the gas-phase reaction Lu(NMe2)3 → LuH(NMe2)2 + MeN=CH2 by transition-state theory on r2SCAN-D4//PBE0-D3(BJ) (remark: not checked against measurements; the saddle lies below the separated products) -> log10 of the high-pressure-limit rate constant in s⁻¹ at 200 °C -1.8, log10 of the high-pressure-limit rate constant in s⁻¹ at 300 °C 1.8, log10 of the high-pressure-limit rate constant in s⁻¹ at 400 °C 4.4
α-AlF3(01-12) at its fivefold site, reaction Al* + 3 F* + HCl(g) → Al vacancy + AlF2Cl(g) + HF(g) at a top Al atom (originally bonded to 5 F), 1.92 nm² cell by ωB97M-V//r2SCAN+rVV10 (remark: r2SCAN+rVV10 missed its lab check on which materials etch) -> total reaction energy per atom removed 5.67 eV
Te-doped GaN (P63mc, 1.39% of N sites substituted, 6.1×10²⁰ cm⁻³), neutral dopants arranged periodically, fixed undoped r2SCAN cell, without spin-orbit interaction by TASK on r2SCAN geometries (remark: not checked against measurements) -> Fermi level relative to the conduction band minimum 0.930 eV
gaseous CpH, name: cyclopentadiene by PBE0-D3(BJ)//ωB97X-D3(BJ) -> VIE 8.45 eV, first adiabatic ionization energy 8.21 eV
Si(100)-(2×1), with one H on each dimer atom, etch step (*Si)2(*SiH)CF + HF(g) → (*Si)2CHF + *SiHF (HF breaking the C-Si dimer bond; C in place of the reacting Si atom), 1.18 nm² cell by HSE06-D3(BJ)//r2SCAN+rVV10 (remark: its k-points omit Γ, so the gap may be too wide) -> computed thin-slab bandgap (before the etch step, surface states included) 2.06 eV, slab valence band maximum (VBM) including surface states, relative to vacuum, before reaction -5.70 eV, LUMO level of the slab before the etch step (E$_{vac}$ = 0) -3.64 eV, computed HOMO–LUMO gap of the thin slab at the transition state, including surface states 1.84 eV, computed energy gap E$_{g}$ of the thin slab with its surface states after reaction, before product desorption 2.15 eV
monoclinic zirconia (P2$_{1}$/c), Ru-on-Zr substitution by DFT-HSE06 (remark: not converged with the cell's size; less sure for a partly filled d or f shell; a charge may not be stable; the carriers may be the host's own; the host's gap may be too narrow) -> (3+/2+) defect level above the top of the valence band 0.10 eV, (3+/2+) defect level below the bottom of the conduction band 5.17 eV
amorphous SiO2 with 4.1 OH per nm², MoO2Cl2 adsorbed on a full inhibitor layer of acetylacetone (enol) (bound by Hacac → C5H7O2* + H*; 0.7 per nm²), 1.45 nm² cell by transition-state theory on rev-vdW-DF2//r2SCAN+rVV10 (remark: not checked against measurements; one patch of a glass that a learned potential made; the slab has a lower form; with estimated vibrations) -> Arrhenius activation energy of molecular desorption at 400 °C 0.67 eV, log10 k$_{des}$ (k$_{des}$ in s⁻¹) for desorption of the intact molecule at 250 °C 10.0, log10 k$_{des}$ (k$_{des}$ in s⁻¹) for desorption of the intact molecule at 400 °C 11.4, log10 k$_{des}$ (k$_{des}$ in s⁻¹) for desorption of the intact molecule at 550 °C 12.3
gaseous TiCl3(acac), name: (acetylacetonato)trichlorotitanium by ωB97M-V without VV10//ωB97X-D3(BJ) (remark: not checked against measurements) -> electronic contribution to the mean static polarizability 23.0 Å3
gaseous BBr3(NH2Me) by PBE0-D3(BJ) -> shortest centre–ligand B–Br bond length 1.991 angstrom, max. B-Br bond length (central atom to ligand) 2.002 angstrom, r(B-N) between the central atom and the ligand 1.602 angstrom, partial charge on the central B from IAO population analysis 0.00 e, q$_{Bader}$(B), central atom 1.67 e
clean (100) surface of TiN, N atom (bonded to 2 C and Ta; N-C 1.44 to 1.46 Å, N-Ta 2.05 Å) of intact adsorbed Ta(NMe2)5, coverage = 0.86/nm2 by r2SCAN on r2SCAN+rVV10 geometries (remark: the hole is probably overscreened in this small cell) -> Bader charge on core-ionised N, counting the hole's positive charge -1.18 e, Bader electron gain ΔN of the adsorbate in response to core ionization (overestimates the transferred charge) 0.80
gas-phase dissociation SiH2(tBu) → SiH(tBu) + H by B2GP-PLYP-D3(BJ)//ωB97X-D3(BJ) (remark: not checked against measurements) -> bond dissociation energy (BDE) at 0 K 2.92 eV
Al/α-Al$_{2}$O$_{3}$(0001) (single adatom, clean surface), non-reacted adsorption configuration by DFT-PBEsol (remark: the same calculation in r2SCAN+rVV10 missed its lab check) -> atomic binding energy to the surface, referenced to the atom in vacuum (positive if bound) 2.74 eV
Zr vacancy (V_Zr) in amorphous Zr$_{41}$Si$_{11}$N$_{48}$, arithmetic mean over sites by PBEsol on r2SCAN geometries (remark: not checked against measurements; a learned potential made the glass; sites were chosen for an easy hop of the host's atom) -> vacancy hopping barrier through exchange with a neighbouring Zr atom 2.03 eV
addition of H$_{2}$O to [MoOF$_{5}$]⁻ with loss of H⁺ to form [MoOF$_{5}$(OH)]²⁻ in aqueous media by ωB97M-V/C-PCM//B3LYP-D4 with no outer waters and a literature proton hydration energy (remark: the same calculation in ωB97M-V/SMD missed its lab check) -> pK_a at 25 °C 13.1
cleavage of the Ge–H bond in the germanium cluster model GeH(GeH$_{3}$)$_{2}$–H by HF in aqueous solution, 3 additional explicit water molecules, 1 M etchant, direct pathway without adduct formation by ωB97M-V/SMD//B3LYP-D4 (remark: this method missed its lab check; ωB97M-V's barriers for Ge and SiGe are far above those from measured etch rates) -> largest free energy barrier at 25 °C measured from the reactants or any preceding minimum 145.4 kJ mol⁻¹, log10(k$_{Eyring}$/s⁻¹) per bond at 25 °C with 1 mol/L etchant -12.7, log_10 of the second-order transition-state theory rate constant per bond in M⁻¹ s⁻¹ (25 °C, dilute limit) -12.7
HfO$_{2}$ (hafnium oxide) (P4$_{2}$/nmc), Mo interstitial defect by DD-RSH-CAM (remark: a lower state may be missing; less sure for a partly filled d or f shell; this method missed its lab check) -> (3+/2+) defect level above the top of the valence band 3.47 eV, (3+/2+) defect level below the bottom of the conduction band 3.85 eV, (2+/+) defect level above the top of the valence band 5.20 eV, (2+/+) defect level below the bottom of the conduction band 2.12 eV, (+/0) defect level above the top of the valence band 5.44 eV, (+/0) defect level below the bottom of the conduction band 1.88 eV
amorphous Ga-Zn oxide (Ga:Zn = 1:1), Zn atom (neighbours O at 1.93, 1.97, 1.97 and 2.18 Å; nearest metal Ga at 2.92 Å; 3.25 Å from the defect) at an O vacancy (charge +1; the missing O was bonded to 2 Ga and 1 Zn; nearest metals Zn at 1.9 Å, Ga at 2.1 Å, Ga at 2.3 Å, Ga at 3.2 Å and Zn at 3.2 Å) by LAK on r2SCAN geometries (remark: not checked against measurements; a learned potential made the glass; it may ionize in a larger cell; the isotropic part lacks core polarization; this form is never the stable one in HSE06) -> isotropic ⁶⁷Zn hyperfine coupling constant 25.3 MHz, ⁶⁷Zn hyperfine coupling A$_{xx}$ (smallest-magnitude principal value) 23.6 MHz, principal ⁶⁷Zn hyperfine coupling constant of intermediate magnitude 24.8 MHz, principal ⁶⁷Zn HFCC (largest in magnitude) 27.6 MHz
β-Si$_{3}$N$_{4}$(0001) terminated with 6.0 NH$_{2}$ and 6.0 NH groups per nm², reaction Hf-N-H* + SiH2I2 → Hf-N-SiH2I* + HI (next cycle's ligand exchange; following N-H* + HfCl4 → N-HfCl3* + HCl and then N-HfCl3* + NH3 → N-HfCl2(NH2)* + HCl and then N-HfCl2(NH2)* + NH3 → N-HfCl(NH2)2* + HCl and then N-HfCl(NH2)2* + NH3 → N-Hf(NH2)3* + HCl; the grafted Hf is bonded to one N and two NH2 of the surface), periodic surface cell, 1.50 nm² by HSE06-D3(BJ)//r2SCAN+rVV10 (remark: not checked against measurements) -> adsorption energy before reaction (negative if bound) -2.20 eV, overall reaction energy, from separated reactants to separated products -0.46 eV, reaction energy to the adsorbed product state, referenced to the separated reactants, before desorption -2.57 eV, product desorption energy 2.11 eV
the reaction SiH2F* → SiH2* + F* on Si-terminated CoSi2(111) by optB88-vdW//rev-vdW-DF2 (remark: the same calculation in rev-vdW-DF2 missed its lab check) -> E$_{a}$ from the adsorbed reactant 0.43 eV
gas-phase dissociative electron attachment e⁻ + BCl2(SMe) → BCl(SMe)⁻ + Cl by CCSD(T)//ωB97X-D3(BJ) (remark: not checked against measurements) -> 0 K thermochemical threshold energy 3.87 eV
low-density non-crystalline InGaZnO$_{4}$ (mass density 5.24 g/cm³), O atom (bonded to 2 In and 1 Ga; 2.81 Å from the defect) at an O vacancy holding one H (charge +1; as H on metal; the missing O was bonded to 2 Ga and 2 Zn; nearest metals Ga at 1.8 Å, Ga at 1.9 Å, Zn at 2.6 Å, Zn at 3.3 Å and Zn at 3.6 Å) by LAK on r2SCAN geometries (remark: such values missed their lab check; a learned potential made the glass) -> nuclear quadrupole coupling constant C_Q of ¹⁷O 4.30 MHz
a-InGaZnO (In:Ga:Zn = 3:2:1), O atom (bonded to 2 In, 1 Ga and 1 Zn; 3.65 Å from the defect) at interstitial H (charge -1; as a hydroxyl; nearest metals Ga at 2.3 Å, Zn at 2.5 Å, Ga at 2.6 Å, In at 2.8 Å and In at 2.8 Å) by HSE06 on r2SCAN geometries (remark: such values missed their lab check; a learned potential made the glass; metals trap two of the electrons, and in HSE06 such forms are almost never as stable as charge +1; includes a lasting rearrangement of the glass) -> nuclear quadrupole coupling constant C_Q of ¹⁷O 3.26 MHz
CuAl (C2/m), Cu vacancy, cell with β = 125° by DFT-r2SCAN (remark: not checked against measurements) -> migration volume for diffusion along [100] 2.6 Å3, Vineyard attempt frequency along a 22 THz, magnitude of the unstable-mode frequency at the saddle point along the a direction 3.3 THz
wurtzite-type GaN with lanthanum substituted on 16.7% of the cation sites, (0001) film, equibiaxial strain +3%, one SQS realization, cell contents Ga$_{40}$La$_{8}$N$_{48}$ by DFT-r2SCAN (remark: the same calculation in r2SCAN+rVV10 missed its lab check) -> ordinary component of the high-frequency dielectric tensor, E ⊥ c 6.43, ε$_{∞}$,∥ 6.30
dissociative (e,2e) reaction of gas-phase NO$_{3}$ leading to neutral NO$_{2}$ and the O⁺ ion, parent molecule: the neutral radical of the nitrato ligand by B2GP-PLYP-D3(BJ)//ωB97X-D3(BJ) (remark: not checked against measurements) -> 0 K thermochemical threshold energy 15.53 eV
B$_{4}$C (boron carbide) (Cm), Ta interstitial defect by r2SCAN with HSE06 band edges (remark: a lower state may be missing; a charge may not be stable) -> zero-phonon transition energy for hole capture by the q = 0 defect 2.35 eV, lattice relaxation energy for hole capture by the 0 charge state 0.19 eV, mean phonon energy ħω for hole capture at q = 0 116 meV, ΔE$_{b}$ (classical, nonradiative hole capture, q = 0) 6.09 eV, emission bandwidth at 300 K for hole capture by a center of charge 0 0.35 eV
reaction AlH2(N(CH3)2)* → AlH2* + N(CH3)2* on Al-terminated θ-CuAl2(001) by RPBE//rev-vdW-DF2 (remark: this method puts whole depositions too far uphill) -> surface reaction energy ΔE, each adsorbate in its own cell 0.43 eV
bilayer of α-In2Se3 (fourfold side up) on α-In2Se3 (fourfold side down) in AbBcA AcBbA stacking, -2% in-plane biaxial strain, sites labeled bottom to top, uppercase for anions and lowercase for cations by optB86b-vdW (remark: not checked against measurements; a layer's own planes slip at some shifts, so it may keep its form only by symmetry; sensitive to the choice of valence shells) -> E$_{tot}$ − E$_{tot}$(AbBcA BaCcB stacking) 100.16 meV per unit cell, distance from the top atomic plane of the lower layer to the bottom atomic plane of the upper layer 3.773 angstrom
gaseous Sb(OEt), name: ethoxoantimony by binary-encounter-Bethe (BEB) theory on Hartree-Fock orbitals with an ωB97M-V threshold (remark: not checked against measurements) -> ionization rate constant K$_{iz}$ for Maxwellian electrons at T$_{e}$ = 2 eV 6.6e-16 m³/s, ionization rate constant K$_{iz}$ for Maxwellian electrons at T$_{e}$ = 3 eV 3.9e-15 m³/s, ionization rate constant K$_{iz}$ for Maxwellian electrons at T$_{e}$ = 5 eV 2e-14 m³/s, ionization rate constant K$_{iz}$ for Maxwellian electrons at T$_{e}$ = 10 eV 8.8e-14 m³/s
dicobalt hexacarbonyl tert-butylacetylene adsorbed on bare Ir(111), not dissociated, surface concentration 0.63E14 cm-2 by vdW-DF2 (remark: at best metastable, as a reacted form is lower in r2SCAN+rVV10) -> min. d(C–Ir), adsorbate C to surface Ir 2.11 angstrom
B2 ZrRu (Pm$\bar{3}$m), relaxed using the r2SCAN functional by r2SCAN + Boltzmann transport with a constant mean free path (remark: this method missed its lab check) -> single-band carrier concentration at 295 K from the absolute value of the mean R$_{H}$ 2.35 ×10²² cm⁻³, Hall mobility per nanometre of carrier mean free path (T = 295 K) 1.53 cm²/Vs
amorphous InZnO_x (In/Zn = 1/1), Zn atom (bonded to 5 O; 2.74 Å from the defect) at interstitial H (charge -1; as H on metal; nearest metals In at 1.8 Å, Zn at 2.3 Å, Zn at 2.6 Å, Zn at 2.7 Å and In at 3.2 Å) by LAK on r2SCAN geometries (remark: such values missed their lab check; a learned potential made the glass; usually not the lowest form at this charge) -> ⁶⁷Zn C_Q 21.3 MHz